We ran harmonic transition-state theory on rev-vdW-DF2 on SiClF(ads) → SiCl(ads) + F(ads) on NiSi(010) (Ni/Si termination, b < a < c) (remark: this method missed its lab check on barriers) and found that its log10 of the forward rate constant in s⁻¹ at 200 °C is 8.6, its log10 of the forward rate constant in s⁻¹ at 300 °C is 9.3, its log10 of the forward rate constant in s⁻¹ at 400 °C is 9.8 and its common logarithm of the rate constant of the back reaction in s⁻¹ per site, at 300 °C and unit coverages is 6.2. When *SiH<sub>4</sub> → *SiH<sub>3</sub> + *H on Mo<sub>5</sub>Si<sub>3</sub>(110) (Si-terminated) is calculated with harmonic transition-state theory on optB88-vdW//rev-vdW-DF2 (remark: the same calculation in rev-vdW-DF2 missed its lab check on barriers; it probably has a faster way to split; only an estimate, as no saddle converged), the log10 of the forward rate constant in s⁻¹ at 200 °C is 11.4, the log10 of the forward rate constant in s⁻¹ at 300 °C is 11.7, the log10 of the forward rate constant in s⁻¹ at 400 °C is 11.9, the common logarithm of the rate constant of the back reaction in s⁻¹ per site, at 300 °C and unit coverages is 5.0 and the log10 of the reactive sticking coefficient at 300 °C is 0.0. We ran harmonic transition-state theory on rev-vdW-DF2 on the reaction H<sub>2</sub>O* + Cl* → HCl* + OH* on Al-terminated RuAl(100) (remark: this method missed its lab check on barriers; a lower minimum lies just before the saddle) and found that its log10 k<sub>fwd</sub> (s⁻¹ per site, unit coverages) at 200 °C is 4.2, its log10 k<sub>fwd</sub> (s⁻¹ per site, unit coverages) at 300 °C is 5.8 and its log10 k<sub>fwd</sub> (s⁻¹ per site, unit coverages) at 400 °C is 6.9. We ran harmonic transition-state theory on rev-vdW-DF2 on the reaction Ru(C2H5)Cp(CO)2* → RuCp(CO)2* + C2H5* on Ru(0001) precovered with 10.1 H per nm² (1.59 nm² cell) (remark: this method missed its lab check on clean surfaces' barriers; the search may have missed a lower arrangement of the layer; may be too fast, as any rise to the separated fragments isn't counted) and found that its log10 of the forward rate constant in s⁻¹ at 200 °C is 8.1, its log10 of the forward rate constant in s⁻¹ at 300 °C is 9.0, its log10 of the forward rate constant in s⁻¹ at 400 °C is 9.6 and its log10 of the reactive uptake coefficient at 300 °C, excluding site blocking by the layer is 0.0. We ran harmonic transition-state theory on RPBE//rev-vdW-DF2 on the reaction (Cp)* → cyclo[CCHCHCHCH]* + H* on Si-terminated TiSi(210) (axes b < c < a) and found that its log10 of the forward rate constant in s⁻¹ at 200 °C is -3.8, its log10 of the forward rate constant in s⁻¹ at 300 °C is -0.9, its log10 of the forward rate constant in s⁻¹ at 400 °C is 1.1 and its common logarithm of the rate constant of the back reaction in s⁻¹ per site, at 300 °C and unit coverages is 1.2. We ran harmonic transition-state theory on optB88-vdW//rev-vdW-DF2 on the surface reaction CH<sub>3</sub>C(CH<sub>2</sub>)N* + O* ⟶ CH<sub>3</sub>C(CH)N* + OH* on the Mo(321) slab (remark: the same calculation in rev-vdW-DF2 missed its lab check on barriers) and found that its log10 k<sub>fwd</sub> (s⁻¹ per site, unit coverages) at 200 °C is 2.4, its log10 k<sub>fwd</sub> (s⁻¹ per site, unit coverages) at 300 °C is 4.4, its log10 k<sub>fwd</sub> (s⁻¹ per site, unit coverages) at 400 °C is 5.9 and its common logarithm of the rate constant of the back reaction in s⁻¹ per site, at 300 °C and unit coverages is 5.2. We ran harmonic transition-state theory on RPBE//rev-vdW-DF2 on *AlBrI<sub>3</sub> → *AlI<sub>3</sub> + *Br on Al<sub>3</sub>Ti(110) (Al-terminated) and found that its log10 of the forward rate constant in s⁻¹ at 200 °C is 3.7, its log10 of the forward rate constant in s⁻¹ at 300 °C is 5.2, its log10 of the forward rate constant in s⁻¹ at 400 °C is 6.3 and its common logarithm of the rate constant of the back reaction in s⁻¹ per site, at 300 °C and unit coverages is -1.6. We ran harmonic transition-state theory on r2SCAN+rVV10//rev-vdW-DF2 on the reaction Al(CH3CH(CH2)CH3)2(CH3)* → Al(CH3CH(CH2)CH3)(CH3)* + CH3CH(CH2)CH3* on Al-terminated Al3Ta(110) (remark: the same calculation in rev-vdW-DF2 missed its lab check on barriers; a bond is so stretched that an adsorbate may be little more than its pieces; the saddle has no imaginary mode on a rigid slab; the path may not begin at the reactant's pose) and found that its log10 of the forward rate constant in s⁻¹ at 200 °C is 8.8, its log10 of the forward rate constant in s⁻¹ at 300 °C is 9.4 and its log10 of the forward rate constant in s⁻¹ at 400 °C is 9.8. When the decomposition of surface-bound CHCHO to surface-bound C<sub>2</sub>H<sub>2</sub> and oxygen adatom on Co(0001) is calculated with harmonic transition-state theory on optB88-vdW//rev-vdW-DF2 (remark: the same calculation in rev-vdW-DF2 missed its lab check on barriers), the log10 of the forward rate constant in s⁻¹ at 200 °C is 5.7, the log10 of the forward rate constant in s⁻¹ at 300 °C is 7.0, the log10 of the forward rate constant in s⁻¹ at 400 °C is 8.0 and the common logarithm of the rate constant of the back reaction in s⁻¹ per site, at 300 °C and unit coverages is -1.8. When the reaction of adsorbed cyclo[CH(O)CHCHCHCHCH] with adsorbed O to adsorbed cyclo[CCHCH(O)CHCHCH] and OH on Ir(211) is calculated with harmonic transition-state theory on optB88-vdW//rev-vdW-DF2 (remark: the same calculation in rev-vdW-DF2 missed its lab check on barriers), the log10 k<sub>fwd</sub> (s⁻¹ per site, unit coverages) at 200 °C is -2.5, the log10 k<sub>fwd</sub> (s⁻¹ per site, unit coverages) at 300 °C is 0.1, the log10 k<sub>fwd</sub> (s⁻¹ per site, unit coverages) at 400 °C is 2.0 and the common logarithm of the rate constant of the back reaction in s⁻¹ per site, at 300 °C and unit coverages is 4.8. When acac loss from adsorbed SiCl<sub>2</sub>OC(CH<sub>3</sub>)(CHC(CH<sub>3</sub>)(O)), giving acac* + SiCl<sub>2</sub>*, on Co/Si-terminated CoSi(100) (acac: acetylacetonate) is calculated with harmonic transition-state theory on rev-vdW-DF2 (remark: this method missed its lab check on barriers), the log10 of the forward rate constant in s⁻¹ at 200 °C is 6.7, the log10 of the forward rate constant in s⁻¹ at 300 °C is 7.8, the log10 of the forward rate constant in s⁻¹ at 400 °C is 8.7 and the common logarithm of the rate constant of the back reaction in s⁻¹ per site, at 300 °C and unit coverages is 12.4. When the reaction HCN* → CN* + H* on N/Ti-terminated TiN(100) is calculated with harmonic transition-state theory on rev-vdW-DF2 (remark: this method missed its lab check on barriers), the log10 of the forward rate constant in s⁻¹ at 200 °C is 6.9, the log10 of the forward rate constant in s⁻¹ at 300 °C is 8.2, the log10 of the forward rate constant in s⁻¹ at 400 °C is 9.1, the common logarithm of the rate constant of the back reaction in s⁻¹ per site, at 300 °C and unit coverages is 6.7 and the log10 of the reactive sticking coefficient at 300 °C is -2.9.